gaseous Hf(iBu)(NMe2)3 was studied in PBE0-D3(BJ), where its Hf-C bond distance, center to ligand equals 2.247 angstrom, its Hf-N bond distance, center to ligand equals 2.024 angstrom, its IAO net atomic charge on the central hafnium atom equals 1.35 e and its QTAIM charge on the central Hf equals 2.38 e.